Calculated properties

crystal  symmetry  case  method  remark  result
HfSeTe  -  two-dimensional (2D) nanosheet, both in-plane lattice constants changed by +4.8%  r2SCAN  doubtful  electron affinity 4.68 eV
Mg₇HgSe₆Te₂  Amm2  -  PET-OMAD-S (machine-learned potential)  without LO-TO splitting  top optical phonon 299 cm-1
Sr3YSi8  R32  -  PBE  -  density 3.503 g/cm³; mean distance to the nearest neighbour 2.647 Å; lattice constant a 9.156 Å; lattice constant c 11.29 Å; mean distance from the Y site to its 8 nearest neighbours 3.177 Å
PdNiIn2  P21/m  -  PBE  -  volume 17.6 Å³/atom
NbMo₃S₈ (niobium molybdenum sulfide)  Imm2  -  LDA  doubtful  density of states within about 0.4 eV of the Fermi level 0.242 states/eV per atom
NiAl₂ intermetallic  Fm3̄m  -  PET-OMat-S (machine-learned potential)  -  volume 15.2 Å³/atom
MnPO3  -  sheet  HSE06  not the ground state  ionization energy 8.19 eV
Ba₂HgZnO₄ (barium mercury zinc oxide)  P4/mmm  under biaxial strain of -1% in the (001) plane  MACE-MPA-0 (machine-learned potential)  -  energy relative to the unstrained cell 1.664 meV/atom; mean in-plane stress, positive in tension -1.402 GPa
Nb₂WMoS₈ (niobium tungsten molybdenum sulfide)  Pmm2  -  PBE+D3(BJ)  -  bulk modulus 58 GPa
WVS₄ (tungsten vanadium sulfide)  P6̄m2  under biaxial strain of +0.5% in the (0001) plane  PBE+D3(BJ)  -  density of states within about 0.2 eV of the Fermi level 0.301 states/eV per atom; spin polarisation near the Fermi level -42.06 %; largest spin moment on one atom 0.635 μB
VNbO4  Cmmm  -  WC  -  net moment 0.31 μB/atom
Sr₃Ti₂NbO₉ (strontium titanium niobium oxide)  P4/mmm  -  SevenNet-l3i5 (machine-learned potential)  without LO-TO splitting  top optical phonon 612 cm-1
Sn₃SiO₈  P2/m  -  rigid-ion Morse (force field)  -  volume 11.0 Å³/atom
EuTe (europium(II) telluride)  Fm3̄m  -  r2SCAN  -  net moment 3.50 μB/atom
Ni₂NBr  P4̄m2  -  LDA  doubtful: it includes the strain energy of another functional's geometry  energy of formation -0.07 eV/atom
RuNiAg₂ intermetallic  R3m  -  PBE  -  volume 15.0 Å³/atom
CdZnTe₂ (cadmium zinc telluride)  P3m1  -  optB88-vdW  -  lowest optical phonon at the zone centre (negative if imaginary) 25.34 cm⁻¹
tetragonal lead titanium oxide  -  -  rev-vdW-DF2  -  energy relative to the Pm-3m structure -15.75 meV/atom
Cr5FeSe3Te3  P3m1  -  PBEsol  -  lattice constant a 3.838 Å; lattice constant c 17.34 Å; density 7.026 g/cm³; mean distance to the nearest neighbour 2.606 Å; shortest distance from Se to its first shell of neighbours 2.495 Å; longest distance from Se to its first shell of neighbours 2.632 Å
CaMgMn2Bi4  Pmm2  -  PBEsol  doubtful  density of states within about 0.2 eV of the Fermi level 0.469 states/eV per atom
WMoSe₆ (tungsten molybdenum selenide)  P4mm  -  vdW-DF-cx  doubtful: it relaxed to a cell whose proportions differ from the given one's by over 8%  computed band gap 0.00 eV
BaSrZr2O6  P4/mmm  -  TPSS  doubtful  hole mass (harmonic mean over directions) 1.252 m_e
MgCd₃Zn₂S₆ (magnesium cadmium zinc sulfide)  P3m1  -  PBE  -  volume 23.5 Å³/atom
Li₃LaPSb  P3m1  -  SevenNet-0 (machine-learned potential)  -  lowest optical phonon at the zone centre (negative if imaginary) 80.47 cm⁻¹